Simulation summary

double perovskite Ba2MnMoO6 (Fm-3m, cubic) by r²SCAN+U => Mo-site field-gradient asymmetry parameter 0.00, unsigned quadrupole coupling constant (QCC) of Mo 0.016 MHz, highest ν_NQR(Mo) 0.005 MHz, electric field gradient Vzz at O 1.96 ×10²¹ V/m², O-site field-gradient asymmetry parameter 0.00, unsigned quadrupole coupling constant (QCC) of O 1.21 MHz
SrNiRuP2 (I-4m2) by DFT-r2SCAN => Ru-site field-gradient asymmetry parameter 0.00, unsigned quadrupole coupling constant (QCC) of Ru 8.08 MHz, highest ν_NQR(Ru) 2.43 MHz, electric field gradient Vzz at P 1.79 ×10²¹ V/m², P-site field-gradient asymmetry parameter 0.32
Cu3PSe4 (P-43m) by DFT-r2SCAN => Se-site field-gradient asymmetry parameter 0.00
cubic NiV2S4 (Fd-3m, cubic) by DFT-r2SCAN => S-site field-gradient asymmetry parameter 0.00, unsigned quadrupole coupling constant (QCC) of S 2.98 MHz, highest ν_NQR(S) 1.49 MHz
cubic Ac2MgMnO6 (Fm-3m, cubic) by r²SCAN+U => Ac-site field-gradient asymmetry parameter 0.00, electric field gradient Vzz at O 5.17 ×10²¹ V/m², O-site field-gradient asymmetry parameter 0.00, unsigned quadrupole coupling constant (QCC) of O 3.20 MHz, highest ν_NQR(O) 0.960 MHz
Sc2RuZn3 (R-3m) by DFT-r2SCAN => Zn-site field-gradient asymmetry parameter 0.13, unsigned quadrupole coupling constant (QCC) of Zn 18.6 MHz, highest ν_NQR(Zn) 5.57 MHz
cubic BaNi4Bi12 (Im-3, cubic) by r²SCAN+rVV10 => Bi-site field-gradient asymmetry parameter 0.65, unsigned quadrupole coupling constant (QCC) of Bi 203 MHz, highest ν_NQR(Bi) 32.7 MHz
cubic NaBa4Sb3O12 (Im-3m, cubic) by DFT-r2SCAN => Sb-site field-gradient asymmetry parameter 0.00, unsigned quadrupole coupling constant (QCC) of Sb 433 MHz, highest ν_NQR(Sb) 130 MHz
SrCu3Zr4O12 (Im-3) by r²SCAN+U => Zr-site field-gradient asymmetry parameter 0.00, unsigned quadrupole coupling constant (QCC) of Zr 1.13 MHz, highest ν_NQR(Zr) 0.339 MHz, electric field gradient Vzz at O 4.36 ×10²¹ V/m², O-site field-gradient asymmetry parameter 0.12, unsigned quadrupole coupling constant (QCC) of O 2.70 MHz
cubic Rb4CaU3O12 (Im-3m, cubic) by DFT-r2SCAN => U-site field-gradient asymmetry parameter 0.00